DFT results

compound  symmetry  system  method  remark  theoretical G0W0 band gap [eV]  experiment
CaAlGeN3  Cc  -  G₀W₀@r²SCAN  -  5.10  -
Ho2(SeO3)3  P63/m  -  G₀W₀@r²SCAN  4f levels left out  7.64  -
ordered Ba<sub>0.75</sub>Sr<sub>0.25</sub>O<sub>2</sub>  No. 148  -  G₀W₀@r²SCAN  -  5.21  -
Al<sub>3</sub>SbTe<sub>3</sub>  No. 25  -  G₀W₀@r²SCAN  -  1.89  -
SrTeO<sub>4</sub>  No. 60  -  G₀W₀@r²SCAN  -  5.45  -
BeCO<sub>3</sub>  No. 152  -  G₀W₀@r²SCAN  -  10.07  -
Al<sub>2</sub>Te<sub>2</sub>Se  No. 9  against: water  G₀W₀@r²SCAN  -  3.44  -
Ga<sub>2</sub>O<sub>3</sub>  No. 12  -  G₀W₀@r²SCAN  -  3.43  Ga2O3 (monoclinic, C2/m): band gap = 4.9 eV
Hg<sub>3</sub>Cd<sub>4</sub>O<sub>7</sub>HCl  No. 12  -  G₀W₀@r²SCAN  -  2.43  -
Y<sub>3</sub>O<sub>4</sub>HSe  No. 166  -  G₀W₀@r²SCAN  -  3.92  -
MgB<sub>12</sub>  No. 225  -  G₀W₀@r²SCAN  -  1.10  -
LuKO<sub>2</sub>  No. 166  -  G₀W₀@r²SCAN  -  6.25  -
HgF<sub>2</sub>  No. 186  -  G₀W₀@r²SCAN  -  3.30  -
Ba<sub>3</sub>Na<sub>5</sub>KO<sub>6</sub>  No. 11  -  G₀W₀@r²SCAN  -  4.80  -
ordered Ba<sub>0.5</sub>Sr<sub>0.5</sub>TeO<sub>3</sub>  No. 4  -  G₀W₀@r²SCAN  -  5.98  -
NaGeSiN3  P21  -  G₀W₀@r²SCAN  -  5.55  -
TlAl<sub>3</sub>B<sub>4</sub>O<sub>12</sub>  No. 155  -  G₀W₀@r²SCAN  -  4.29  -
HfMg<sub>2</sub>O<sub>4</sub>  No. 91  -  G₀W₀@r²SCAN  -  7.61  -
TaMgBiO<sub>6</sub>  No. 102  -  G₀W₀@r²SCAN  -  2.94  -